Computed values

Calculations on IrCr3N (space group Pm-3m) with r2SCAN+SOC yield a net magnetic moment μ of 0.55 μB/atom.

Calculations on UNaK2F6 (space group Fm-3m) with SOGGA yield a net magnetic moment μ of 0.28 μB/atom.

With PBEsol+SOC, we obtain for Fe2InSi (space group P4/mmm) a net magnetic moment μ of 0.35 μB/atom.

Calculations on Pt2Ni3Co3 (space group Pmmm) with HSE12s yield a net magnetic moment μ of 1.25 μB/atom.

With AM05, we obtain for Ni5Pt2Fe2Mn (space group P4mm) a net magnetic moment μ of 1.18 μB/atom.

Calculations on Mn2PbCl6 (space group P-31m) ([0001] axis strained uniaxially by +2%) with DFT-LDA yield a net magnetic moment μ of 1.11 μB/atom.

With DFT (PBEsol), we obtain for Mn2Ni2PdCu (space group P4/mmm) a net magnetic moment μ of 1.46 μB/atom.

With WC, we obtain for TiSc2Ge (space group Cmcm) a net magnetic moment μ of 0.68 μB/atom.